DFT results

DD-PBE0 on HSE06 geometries gives technetium at the zirconium position in baddeleyite (zirconia) (charge 0, spin 3/2, about C1 symmetry, nucleus: O with 3 Zr at 2.08 to 2.16 Å, 2.77 Å from the atom with the most spin) an a_iso(¹⁷O) of -6.00 MHz, a uniaxial hyperfine constant b of the oxygen-17 nucleus (A∥ = a + 2b) of -1.74 MHz, a ¹⁷O C_Q of 1.66 MHz and a Voronoi atomic spin population ρ of 0.034 electrons. PBEsol on HSE06 geometries predicts that calcium at the hafnium position next to carbon at the oxygen position in monoclinic hafnium oxide in P21/c (charge 0, spin 1, on the O site with 3 Hf at a mean 2.08 Å, about C1 symmetry, nucleus: O with 4 Hf at 2.10 to 2.28 Å, 2.57 Å from the atom with the most spin) has an a_iso(¹⁷O) of -12.1 MHz, a uniaxial hyperfine constant b of the oxygen-17 nucleus (A∥ = a + 2b) of -3.26 MHz, a ¹⁷O C_Q of -1.02 MHz and a Voronoi atomic spin population ρ of 0.049 electrons. r2SCAN on HSE06 geometries gives silicon at the aluminum position next to germanium at the aluminum position in sapphire (alumina) (charge -1, spin 1/2, about C3 symmetry, nucleus: O with 4 Al at 1.87 to 1.99 Å, 2.81 Å from the atom with the most spin, mean of 3 alike) (remark: this charge is never the stable one; in a test radical the isotropic part was over 25% off the all-electron value) an a_iso(¹⁷O) of -58.0 MHz and a uniaxial hyperfine constant b of the oxygen-17 nucleus (A∥ = a + 2b) of -6.05 MHz. HSE06 gives sulfur at the oxygen position in monoclinic gallium oxide (charge +1, spin 1/2, on the O site with 3 Ga at a mean 1.91 Å, about C1 symmetry, nucleus: O with 3 Ga at 1.85 to 1.92 Å, 3.24 Å from the atom with the most spin) (remark: this charge is never the stable one) an a_iso(¹⁷O) of -10.8 MHz, a uniaxial hyperfine constant b of the oxygen-17 nucleus (A∥ = a + 2b) of -4.78 MHz, a ¹⁷O C_Q of 6.92 MHz, a η_EFG of 0.17, a Voronoi atomic spin population ρ of 0.029 electrons and an integrated s spin density inside the atomic PAW sphere of 0.001 electrons. DD-PBE0 on HSE06 geometries gives W on Hf's site next to a vacancy of O in HfZrO4 in Pc (polar orthorhombic phase, Hf and Zr in alternate (001) planes, charge +1, spin 1/2, on the O site with 2 Hf and 2 Zr at a mean 2.19 Å, about C1 symmetry, nucleus: O with 1 W at 1.94 Å, 1 Hf at 2.19 Å and 1 Zr at 2.21 Å, 1.94 Å from the atom with the most spin) an a_iso(¹⁷O) of -0.06 MHz, a uniaxial hyperfine constant b of the oxygen-17 nucleus (A∥ = a + 2b) of -7.34 MHz, a ¹⁷O C_Q of 3.00 MHz and a Voronoi atomic spin population ρ of 0.053 electrons.